lithium metahafnate (Li$_{2}$HfO$_{3}$) (C2/c, #15) by DFT-PBE => electron band mass 0.72 m_0
anti-K2NiF4-type Ca$_{4}$Bi$_{2}$O by rSCAN => electron band mass 0.23 m_0
ZrSSe (C2/m) by rev-vdW-DF2 => electron band mass 0.55 m_0
cubic sodium trifluorozincate by DFT-PBE => electron band mass 0.46 m_0
SnSi$_{2}$Ge$_{3}$ (Imm2, #44) by PW91 (remark: doubtful: the gap is so narrow that the bands may be inverted) => electron band mass 0.27 m_0
Sn$_{3}$ZnO$_{4}$ (Pmm2, #25) by LAK => electron band mass 0.46 m_0
Cs$_{2}$Pb$_{2}$Cl$_{3}$IBr$_{2}$ (Pmm2, #25) by DFT-PBEsol => electron band mass 0.26 m_0
CdMg$_{3}$Te$_{4}$ (Pm, #6) by rev-vdW-DF2 => electron band mass 0.15 m_0
CaNi2O4 (I41/a) by DFT-PBE => electron band mass 1.44 m_0
BaSrZr$_{2}$O$_{6}$ (Amm2, #38) by DFT-PBEsol => electron band mass 0.58 m_0
HfTi2VO8 (Cm) by DFT-PBE (remark: doubtful) => electron band mass 2.35 m_0
Sb4S3Se3 (P2/m), sheet, 3 layers by PBE+D3(BJ) (remark: doubtful: the gap is so narrow that the bands may be inverted) => electron band mass 0.14 m_0
RbAlHf2S4O2 (Cmmm) by DFT-PBE => electron band mass 0.24 m_0
ZnGe2O5 (Cmcm) by DFT-r2SCAN => electron band mass 0.27 m_0
Cs$_{2}$ZnS$_{2}$O$_{6}$ (R$\bar{3}$m, #166) by DFT-PBEsol => electron band mass 0.52 m_0
NaSc2AgO4 (C2/m) by DFT-PBEsol => electron band mass 0.48 m_0
Li2CO3 (P21/m) by DFT-PBE => electron band mass 1.65 m_0
plumbous oxide (PbO) (Pmn2$_{1}$, #31), 2D form, 4 layers by r2SCAN+D3(BJ) (remark: doubtful) => electron band mass 0.27 m_0
CdI2-type magnesium diiodide, 2D form, 3 layers by DFT (LDA) (remark: doubtful: differences from other cells or methods may come from unequal k-meshes, smearings or other settings) => electron band mass 0.55 m_0
orthorhombic germanium(II) selenide by DFT-PBE => electron band mass 0.23 m_0
In$_{2}$SeS (R3m, #160) by LDA (VWN) => electron band mass 0.09 m_0
TaNbO$_{5}$ (Pmc2$_{1}$, #26) by DFT-r2SCAN => electron band mass 0.78 m_0
NaLiTa2O6 (R3) by RPBE (remark: doubtful: it relaxed to a cell whose proportions differ from the given one's by over 8%) => electron band mass 2.67 m_0
Si$_{6}$SnGe$_{5}$ (P31m, #157) by DFT-PBEsol (remark: doubtful: the gap is so narrow that the bands may be inverted) => electron band mass 0.12 m_0
Y$_{2}$ScAlN$_{4}$ (R3m, #160) by DFT-PBE (remark: doubtful: the gap is so narrow that the bands may be inverted) => electron band mass 0.25 m_0
lanthanum oxide iodide (LaOI) (P4/nmm, #129), 2D form, 1 layer by PBE+D3(BJ) => electron band mass 0.61 m_0
Cs$_{2}$LiGaCl$_{6}$ (R$\bar{3}$m, #166) by DFT-PBEsol => electron band mass 0.77 m_0
Sn2BiNbO6 (R3), sheet, 2 layers by r2SCAN+rVV10 => electron band mass 1.26 m_0
Ga$_{2}$SeS (Cm, #8), 2D form, 4 layers by r2SCAN+D3(BJ) (remark: doubtful) => electron band mass 0.38 m_0
Sc$_{2}$InGaO$_{6}$ (R3, #146) by DFT (LDA) => electron band mass 0.38 m_0
Zn$_{2}$SiGeP$_{4}$ (I$\bar{4}$, #82) by DFT-PBE => electron band mass 0.48 m_0
AuI (P42/ncm), sheet, 2 layers by rVV10 => electron band mass 0.73 m_0